formula, space group, case, lab value, method, calculated band gap [eV]
BaHfSe3 (barium hafnium selenide), Cmcm, "(110) surface plane, 10.0 Å thick", -, WC, 1.39
Ga2AlSb3, Cmc21, "(100) surface, 19.4 Å film", -, HSE06, 1.30
MgCoGa2, P21/c, "(010) surface, 3.6 Å film", -, TM, 0.00
Ni2HfGe2 (nickel hafnium germanide), I4/mmm, -, -, HISS, 0.00
Y4InSnC2, P-6m2, "(11-20) surface, 7.1 Å film", -, HSE06, 0.00
YCuAs2 (yttrium copper arsenide), I4/mmm, -, -, GAM, 0.00
FeCo3Ge (iron cobalt germanide), Cmcm, "(001) surface plane, 7.9 Å thick", -, r2SCAN+rVV10, 0.00
BaGeO3, P212121, "(100) surface, 4.6 Å film", -, PBEsol, 3.89
Fe3Al4, I4/mmm, "(100) surface, 4.5 Å film", -, PBEsol, 0.00
RhCo3, P63/mmc, "(0001) surface, 6.1 Å film", -, HSE03, 0.00
MgGaNO, Pca21, -, -, HISS, 4.24
ScRhCoIn intermetallic, F-43m, "(110) surface plane, 4.4 Å thick", -, HSE06, 0.00
Sc2PtSn, -, "(110) film, about 9 Å thick (on the ordered crystal's own axes), with Y for the outermost Sc", -, PBEsol, 0.00
Cu2ZnBr4, I-42m, "(101) surface, 5.0 Å film", -, HSEsol, 3.56
CaMgAu2 intermetallic, -, "thin (10-10)-oriented layer, around 9 Å in thickness, indices relative to the ordered structure's axes, outermost Au exchanged for Pd", -, PBEsol, 0.00
TaVN (tantalum vanadium nitride), P3m1, "(11-20) surface plane, 6.0 Å thick", -, r²SCAN, 0.00
Fe3Al intermetallic, P63/mmc, -, "Fe3Al (Fm-3m): band gap = 0 eV (metallic, no gap)", PBEsol+SOC, 0.00
MgCd3SSe3(010) surface, Cm, 8.5 Å thick, -, PBEsol, 1.88
Sr3Au2Pb4 intermetallic, C2/m, -, -, SOGGA, 0.00
Pb3S2Br2(001) surface, C2/m, 7.6 Å thick, -, r²SCAN, 2.13
Ta2WB2 (tantalum tungsten boride), P4/mbm, "(100) surface plane, 9.1 Å thick", -, HSE06, 0.00
InGa4Bi intermetallic, P6/mmm, "(11-20) surface plane, 11.8 Å thick", -, PBEsol, 0.00
Cs2CuNiAs2 (cesium copper nickel arsenide), P1, -, -, MS-PBEl, 0.00
Y2ScCu3 intermetallic, P4/mmm, "(101) surface plane, 6.4 Å thick", -, HSE06, 0.00
OsAl, Pm-3m, -, "band gap = 0 eV (a metal, no gap)", optB88-vdW, 0.00
MgS2 (magnesium sulfide), R-3m, -, -, PBEsol, 0.95
In2SbBi, I-42d, -, -, AM05, 0.00
Ga2PSb, I-42d, -, -, HISS, 1.86
Sc3Ag2Ga4, C2/m, -, -, HISS, 0.00
CdSnWO6 (cadmium tin tungsten oxide), P42nm, "(100) surface plane, 9.7 Å thick", -, r2SCAN+rVV10, 2.65
ScInZnSe3, Cmcm, "(110) surface, 3.7 Å film", -, optPBE-vdW, 1.19
Mg8Ag6Sn intermetallic, -, "thin (10-11)-oriented layer, around 13 Å in thickness, indices relative to the ordered structure's axes, outermost Ag exchanged for Pd", -, HSE12s, 0.00